Simulation summary

We ran r²SCAN on Ti4NbCN4 (R3m, no. 160) and found that its formation energy is -1.6 eV/atom. We ran r²SCAN on Ag3VS3Te (R3m, no. 160) and found that its formation energy is -0.4 eV/atom. We ran SevenNet-l3i5 (machine-learned potential) on Ga2Al3N5 (C2/m, no. 12) and found that its formation energy is -0.7 eV/atom. When rock-salt indium mononitride (Fm-3m, no. 225) is calculated with LDA, the formation energy is 0.0 eV/atom. In experiments on InN (wurtzite, P63mc), the formation enthalpy is -21 kJ/mol (298 K). When Cs2PtTe2 (Immm, no. 71) is calculated with GGA-PBEsol, the formation energy is -0.8 eV/atom. When CoNiAgAl3 (I4/mmm) (I4/mmm order with 100% unlike pairs) is calculated with LDA (remark: doubtful: it includes the strain energy of another functional's geometry), the formation energy is -0.5 eV/atom. We ran r2SCAN-L on Cu7Pb (Fm-3m) and found that its formation energy is 0.2 eV/atom. We ran GGA-PBEsol on Co2PtNi4 (Imm2, no. 44) and found that its formation energy is 0.0 eV/atom. When BaSn2Te3 (P-3m1, no. 164) (P3m1-ordered, unlike-pair fraction 33%) is calculated with vdW-DF3-opt1 (remark: doubtful: it includes the strain energy of another functional's geometry), the formation energy is -0.8 eV/atom. We ran MACE-MPA-0 (machine-learned potential) on KNaSrCaBr6 (R3) and found that its formation energy is -2.1 eV/atom. We ran PET-OMat-S (machine-learned potential) on Co2NbGe2 (I4/mmm, no. 139) and found that its formation energy is -0.2 eV/atom. We ran GGA-PBEsol on MgHg2ZnTe4 (R3m, no. 160) and found that its formation energy is -0.2 eV/atom. When SrWNiAs2 (I-4m2, no. 119) is calculated with GGA-PBEsol, the formation energy is -0.4 eV/atom. We ran MS0 on Mn2Fe4SiGe (P4/mmm) (remark: doubtful: it includes the strain energy of another functional's geometry) and found that its formation energy is -0.2 eV/atom. We ran r²SCAN on Gd3Fe3AlGa2 (Amm2, no. 38) (remark: doubtful: it includes the strain energy of another functional's geometry) and found that its formation energy is -0.1 eV/atom. When Na2NbVS4 (P-6m2, no. 187) is calculated with SevenNet-0 (machine-learned potential), the formation energy is -1.1 eV/atom.